When S3 Te1 W2 (Pmn21, no. 31) is calculated with DFT-LDA (remark: doubtful: it includes the strain energy of another functional's geometry), the formation energy from the elements is -0.80 eV/atom.

When Bi1 I6 Sb1 (R3, no. 146) is calculated with MACE-MPA-0+D3(BJ) (machine-learned potential), the formation energy from the elements is -0.77 eV/atom.

We ran PET-OMAD-S (machine-learned potential) on O4 Ru1 W1 (Cmmm, no. 65) and found that its lowest optical phonon frequency at Γ (imaginary shown as negative) is 91.16 cm-1.

When Ta2AsP (Imm2) is calculated with GGA-PBE, the density of states N(E) averaged over approximately E_F ± 0.2 eV is 0.132 states/eV per atom.

We ran r²SCAN+SOC on the Ge2 Hf1 Si2 Ti1(110) surface (F222, no. 22) (film thickness 4.4 Å) and found that its electron work function is 4.46 eV.

When Nb1 O4 V1 (F222, no. 22) is calculated with GGA-PBE, the theoretical VBM–CBM gap is 0.00 eV.

We ran GGA-PBE on the Al1 Ga1 In1 P3(010) surface (Cm, no. 8) (film thickness 8.0 Å) and found that its surface energy per unit area is 0.71 J/m^2.

We ran SevenNet-0 (machine-learned potential) on L12 NiPt3 (Pm-3m, no. 221) (remark: not the ground state) and found that its average volume per atom is 14.6 Å³ per atom.

We ran PET-OMat-S (machine-learned potential) on the neutral v_S defect in wurtzite ZnS (P63mc, no. 186) (Zn-rich chemical potentials, 36 atoms per supercell, biaxial ε_∥ = -0.5% in (0001)) and found that its defect formation enthalpy ΔH_f is 1.93 eV.

We ran rev-vdW-DF2 on the neutral Pt_Te defect in Pt1 Te1 (R-3m, no. 166) (28-atom host supercell) and found that its mean radial displacement of the defect's first coordination shell (positive outward) is -0.230 Å and its maximum change in position of a host atom is 0.248 Å.

We ran SevenNet-0 (machine-learned potential) on the N5 Ti2 Zr3(100) surface (C2/m, no. 12) (film thickness 14.2 Å) and found that its surface energy per unit area is 1.61 J/m^2.

We ran DFT-LDA on Cd1 Mg1 O4 Zn2 (Amm2, no. 38) and found that its formation energy from the elements is -1.72 eV/atom.